Crystal	Space group	Case	Theory	Remark	Formation energy (EF = Eg/2) [eV]
Sr3P6O6N8	P-3, #147	substitutional carbon impurity at the oxygen site (C_{O}), in equilibrium with the phases into which the crystal would decompose	r2SCAN with HSE06 band edges	-	4.41
Ba3SrSb2O9	P-1, #2	oxygen vacancy defect (v_{O}), site 2i at 0.05 0.56 0.23, in the growth that favours it most	r2SCAN with HSE06 band edges	further charges may be stable	0.48